Computed values

## m-HfO₂ (110) slab in vacuum (P21/c, 8 cation layers), adsorbate density 3 NH₃/38 Å² on each face
LDA on r2SCAN+rVV10 geometries results
remark: not checked against measurements; some molecules are loosely bound and turn easily; sensitive to the arrangement of H
magnitude of the difference between its faces' vacuum levels: 0.01 eV

## reaction Al(CH₃)₃* → Al(CH₃)₂* + CH₃* on Al-terminated γ-TiAl(110)
harmonic transition-state theory on RPBE//rev-vdW-DF2 results
log10 of the forward rate constant in s⁻¹ (200 °C): 11.8
log10 of the forward rate constant in s⁻¹ (300 °C): 11.9
log10 of the forward rate constant in s⁻¹ (400 °C): 11.9
log10 of the backward rate constant in s⁻¹ (300 °C, per site at unit coverages): 9.8
log10 of the reaction probability per collision from the gas (300 °C): -5.2

## reaction [SnCl₂(H₂O)₄]²⁺(aq) + Cl⁻(aq) ⇌ [SnCl₃(H₂O)₃]⁺(aq) + H₂O
r2SCAN-D4/SMD//B3LYP-D4 with no outer waters results
remark: the same calculation in ωB97M-V/SMD missed its lab check; the method's mean absolute error on like measurements is 8.8 log units
log10 of the binding constant at 25 °C: 18.2

## decomposition of adsorbed CH₃O to adsorbed HCHO and adsorbed H on the silicon-terminated (101̄1) face of hexagonal MoSi₂
rev-vdW-DF2 results
remark: the surface itself rearranges
C-H distance in the transition state (breaking bond): 1.57 Å
magnitude of the transition state's imaginary frequency (rigid slab): 776 cm-1
net Bader charge on the adsorbate in the transition state: -1.22 e
zero-point correction to the forward barrier: -0.17 eV

## InGaZnO₄ (amorphous, quench rate = 270 K/ps), O atom (bonded to 3 In and 1 Zn; 2.53 Å from the defect) at an O vacancy holding two H (charge 0; as two H on metals; the missing O was bonded to 2 In and 1 Ga; nearest metals Ga at 1.8 Å, In at 2.3 Å, Zn at 2.8 Å, In at 2.9 Å and Zn at 3.5 Å)
LAK on r2SCAN geometries results
remark: such values missed their lab check; a learned potential made the glass; includes a lasting rearrangement of the glass
quadrupole coupling C_Q of ¹⁷O: -2.16 MHz

## isolated slab with 8 metal-atom layers built from bulk antipolar Pbca Hf₀.₅Zr₀.₅O₂ in the (001) orientation, 10.0 x 5.2 x 5.1 Å reference cell for hkl, interleaved Hf and Zr planes, uncovered surfaces
one-shot HSE06 on r2SCAN+rVV10 orbitals and geometries results
remark: this method missed its lab check; the k-mesh can miss a band edge
ionisation energy (from the bulk band edge, mean of both faces): 8.08 eV

## unpassivated Cr₂O₃(011̄2) surface, reaction Cr* + Al(CH3)3(g) → [1 Al in Cr's place]* + Cr(CH3)3(g) at a top Cr atom (originally bonded to 5 O), periodic surface cell, 1.32 nm² in area
ωB97M-V//r2SCAN+rVV10 results
remark: not checked against measurements
reaction energy of the conversion: 0.37 eV

## asymmetric 52.2° grain boundary (5 -11 3)/(-5 -9 7) (Σ31) in CsCl-type RuAl
r2SCAN meta-GGA results
remark: not checked against measurements; a lower structure may exist
grain boundary energy: 1.7 J/m²

## aqueous-phase C₈H₆O₄, singlet, protonated at carboxyl O ×2; ligand, in any protonation state: phthalate
B3LYP-D4/C-PCM with no outer waters results
highest harmonic wavenumber: 3701 cm-1

## Si₀.₅Ge₀.₅(100)-(2×1) with one H per dimer atom, after substituting Br for 6.5 H per nm², reaction H(surface) + 1/2 Br2(g) → Br(surface) + 1/2 H2(g), periodic surface cell, 1.23 nm² in area
rev-vdW-DF2//r2SCAN+rVV10 results
remark: r2SCAN+rVV10 missed its lab check on metals; one random arrangement of the alloy
mean reaction energy (from zero up to this coverage): -1.27 eV

## gas-phase dissociation Mo(NtBu)(OH) → Mo(NtBu) + OH
B2GP-PLYP-D3(BJ)//ωB97X-D3(BJ) results
remark: not checked against measurements; a ground state's spin is unsure; spin-contaminated
bond dissociation energy at 0 K: 5.12 eV

## clean W(110), reaction Hf(MeCp)2Me(OMe) → C14H19HfO* + H* (by C-H scission; Hf(MeCp)2Me(OMe) = methoxo(methyl)bis(methylcyclopentadienyl)hafnium) at a full inhibitor layer of pyridine (bound by pyridine → C5H4N* + ½ H2; 4.7 per nm²), less one molecule per cell,, in-plane cell area 1.48 nm², pressure of the gas 10 Pa
transition-state theory on optB88-vdW//r2SCAN+rVV10 results
remark: not checked against measurements; a product has no bond to the surface, and might desorb; assumes that the H is carried off; the reference layer relaxed to a lower form; with estimated vibrations
log10 of the net rate per site in s⁻¹, ignoring competing reactions (150 °C): -9.7
log10 of the net rate per site in s⁻¹, ignoring competing reactions (250 °C): -8.7
log10 of the net rate per site in s⁻¹, ignoring competing reactions (350 °C): -7.9

## ionizing electron–WCl₅(AsH₃) collision producing WCl₅ + AsH₃⁺ + 2e in the gas phase
r2SCAN-D4//ωB97X-D3(BJ) results
remark: not checked against measurements
thermochemical threshold energy at 0 K: 10.17 eV

## clean Mo(110), reaction MoCl5 → MoCl4* + Cl* at a full inhibitor layer of butyl(dimethylamino)dimethylsilane (bound by SiMe2(nBu)(NMe2) → SiC8H20N* + ½ H2; 2.0 per nm²), 1.54 nm² of surface per supercell
optB88-vdW//r2SCAN+rVV10 results
remark: not checked against measurements; other bonds change too; the inhibitors move aside, over an unknown barrier
reaction energy (from the separated reactants to the adsorbed products): -5.97 eV

## gas-phase ion-pair formation e⁻ + GeH2Et → GeH2⁻ + C2H5⁺ + e⁻
CCSD(T)//ωB97X-D3(BJ) results
remark: not checked against measurements
thermochemical threshold energy at 0 K: 9.04 eV

## bare Ru(0001), TiCl4 adsorbed on a full inhibitor layer of acetylacetone (enol) (bound by Hacac → C5H7O2* + ½ H2; 2.5 per nm²), less one molecule per cell,, 1.57 nm² cell
transition-state theory on optB88-vdW//r2SCAN+rVV10 results
remark: not checked against measurements; with estimated vibrations
Arrhenius activation energy of molecular desorption (250 °C): 1.26 eV
log10 of the rate constant of molecular desorption in s⁻¹ (150 °C): 2.5
log10 of the rate constant of molecular desorption in s⁻¹ (250 °C): 5.4
log10 of the rate constant of molecular desorption in s⁻¹ (350 °C): 7.4

## EtSH adsorbed on fluorinated anatase TiO2(101), with 5.2 terminal F and 5.2 bridging F per nm², adsorbed without dissociation, 0.86/nm²
r2SCAN+rVV10 results
remark: the gap nearly closes, so it's sensitive to the cell and method
deformation energy of the surface: 0.03 eV
deformation energy of the adsorbate: 0.03 eV
interaction energy of the deformed adsorbate and surface: -0.42 eV
nonlocal dispersion term of the adsorption energy: -0.21 eV

## Si(100)-(2×1):H,NH₂ (one of each per dimer, NH₂ at the same end of every dimer in a row), band of the bend of NH bonded to Mo and Si (the lower in wavenumber of 2 such; one mode per cell) at the reacting site after the step N-H* + MoO2Cl2 → N-MoO2Cl* + HCl, computational cell 1.2 nm² in area
r2SCAN+rVV10 results
remark: not checked against measurements; this method's intensities are noisy on Si and Ge, and weak ones by twofold or more; the product may have lower forms
infrared intensity (per cell, field normal to the surface): 2.2 km/mol

## zirconium adatom on the mixed aluminum–zirconium termination of CrB-type ZrAl(001), ideal bulk termination
PBEsol + transition-state theory with r2SCAN vibrations results
remark: the same calculation in r2SCAN missed its lab check on pure metals' adatoms; its lowest form is Zr on Al's site plus Al adatom; this ideal face wouldn't be stable in equilibrium
log10 of the defect's own diffusion coefficient in cm²/s at 300 °C (along [100]): -16.5

## La-Rh compound La₂Rh₇ (space group #166), at the r2SCAN equilibrium geometry
r2SCAN + Boltzmann transport with a constant relaxation time results
remark: this method missed its lab check on Hall coefficients for a constant mean free path; so anisotropic that a polycrystal's value can lie far from the mean
ordinary weak-field Hall coefficient at 295 K (negative if electron-like) (field along a): 0.257 ×10⁻¹⁰ m³/C
ordinary weak-field Hall coefficient at 295 K (negative if electron-like) (field along c): 1.69 ×10⁻¹⁰ m³/C
ordinary weak-field Hall coefficient at 295 K (negative if electron-like) (averaged over directions): 0.736 ×10⁻¹⁰ m³/C

## HfO₂ in the polar orthorhombic Pca2₁ phase with Al on 6.25% of the cation sublattice, layered by filling adjacent cation planes ⊥ b in turn, and charge-compensating vacancies on 1.56% of O sites, Hf₃₀Al₂O₆₃ periodic cell, no epitaxial constraint, relaxed lattice
HSE06 on r2SCAN+rVV10 geometries results
remark: not checked against measurements
calculated band gap (counting any defect levels): 5.47 eV

## amorphous InGaO_x (In/Ga = 3/1), O atom (neighbours In at 2.10 Å (which has 6 O), In at 2.13 Å (5 O), In at 2.20 Å (6 O), In at 2.48 Å (6 O); 2.49 Å from the defect) at interstitial H (charge -1; as H on metal; nearest metals In at 1.8 Å, In at 2.0 Å, Ga at 2.8 Å, In at 3.0 Å and Ga at 3.7 Å)
LAK ΔSCF on r2SCAN geometries results
remark: not checked against measurements; a learned potential made the glass; usually not the lowest form at this charge; without the cell's charged background, about 0.2 eV higher per unit of positive charge
core-level O 1s binding-energy shift (relative to its element's mean in the defect-free film): -0.68 eV

## non-crystalline In–Ga–Zn oxide with [In]:[Ga]:[Zn] = 4:1:1, In atom (bonded to 6 O; 3.81 Å from the defect) at interstitial H (charge -1; as a hydroxyl; nearest metals Zn at 2.3 Å, Ga at 2.5 Å, In at 2.5 Å, Zn at 2.7 Å and Ga at 2.8 Å)
HSE06 on r2SCAN geometries results
remark: such values missed their lab check, which had only other elements; a learned potential made the glass; it may ionize in a larger cell; metals trap two of the electrons, and in HSE06 such forms are almost never as stable as charge +1
quadrupole coupling C_Q of ¹¹⁵In: -185 MHz

## the reaction CH* → C* + H* on Rh(111)
r2SCAN+rVV10//rev-vdW-DF2 results
remark: the same calculation in rev-vdW-DF2 missed its lab check; the slab's lower magnetic state isn't used
activation barrier from the adsorbed reactant: 0.98 eV

## orthorhombic PZO, H replacing O, 4g site, 2 × Zr + 1 × Pb at avg. 2.21 Å, most favorable growth limit for this defect, Δμ(H) = -0.71 eV, Δμ(O) = -2.49 eV vs. the elements
r2SCAN with HSE06 band edges results
remark: not checked against measurements
formation energy with Fermi level at valence band top (charge +1): -0.05 eV
formation energy with Fermi level at valence band top (charge -1): 6.61 eV
formation energy with Fermi level in mid gap: 1.88 eV

## Si₃₂P₄O₇₄ model of phosphosilicate glass with one phosphorus atom per eight silicon atoms, one HCl molecule, at the minimum-energy site of one simulation cell, centre 3.22 Å from the closest atom of the guest-free glass, closest contact H···O = 1.96 Å
r2SCAN on r2SCAN+rVV10 geometries results
remark: not checked against measurements; the glass is a bond-switching model; for the intact gas, which may also react with the glass
solution energy (from the free gas, negative if bound): -0.20 eV

## ligand loss from Al(N(CH₃)₂)2Cl* to give Al(N(CH₃)₂)Cl* and N(CH₃)₂* on aluminum/scandium-terminated Al₃Sc(111)
RPBE//rev-vdW-DF2 results
activation barrier from the adsorbed reactant: 0.74 eV
energy of the transition state relative to the gas-phase reactant: 0.16 eV

## the aqueous oxidation of the Si-H bond of Si(BH3⁻)(SiH3)(OH)-H (a cluster model of silicon with boron) by H2O2, 3 further explicit waters, etchant at 1 mol/L, one-step oxidation
DLPNO-CCSD(T)/CBS//B3LYP-D4 plus ωB97M-V/SMD solvation results
remark: this method missed its lab check
Gibbs energy of the reactant complex relative to the separated reactants (25 °C): 27.5 kJ/mol
Gibbs energy of the transition state relative to the separated reactants (Si-O forms, H-O forms, Si-H breaks, O-O breaks and 4 H transfers, 25 °C): 126.5 kJ/mol
Gibbs energy of the product complex relative to the separated reactants (25 °C): -426.1 kJ/mol

## perovskite cell of 8 SrTiO₃ units with 7 of its strontium atoms replaced by calcium, disorder modeled by one quasirandom supercell at zero stress
DFT-LDA results
remark: not checked against measurements
energy relative to 0.125 perovskite SrTiO3 + 0.875 perovskite CaTiO3: 33.1 meV per formula unit

## gas-phase reaction CoF2 + SiH4 → CoHF + SiH3F
ωB97M-V//PBE0-D3(BJ) results
remark: not checked against measurements
reaction enthalpy at 298 K: -12.2 kJ/mol
Gibbs energy of reaction at 298 K and 1 bar: -17 kJ/mol
Gibbs energy of reaction at 500 K and 1 bar: -20 kJ/mol
Gibbs energy of reaction at 700 K and 1 bar: -24 kJ/mol

## a-SiO₂ with a surface OH coverage of 4.1 per nm², reaction W(CO)6 → W(CO)5* + CO at a full inhibitor layer of (dimethylamino)trimethylsilane (bound by SiMe3(NMe2) + H* → SiC3H9* + C2H7N; 2.8 per nm²), less one molecule per cell,, in-plane cell area 1.45 nm², pressure of the gas 10 Pa
transition-state theory on rev-vdW-DF2//r2SCAN+rVV10 results
remark: not checked against measurements; one patch of a glass that a learned potential made; the slab has a lower form; with estimated vibrations
Arrhenius activation energy of the reaction from the adsorbed state (250 °C): 1.69 eV
log10 of the rate constant of the reaction from the adsorbed state in s⁻¹ (250 °C): -4.2
log10 of the reverse rate constant in s⁻¹ (250 °C): 8.5
log10 of the reaction probability per collision (250 °C): -16.9

## TiSi₂ (titanium disilicide) (space group #70), free-standing wire, 1.32 nm across and running along [010],, axes chosen so that a < b < c, 81-atom Ti₂₇Si₅₄ repeat unit
PBEsol on rescaled r2SCAN geometries results
remark: partly reconstructed from the ideal cut
density of states at the Fermi level: 0.486 states/(eV atom)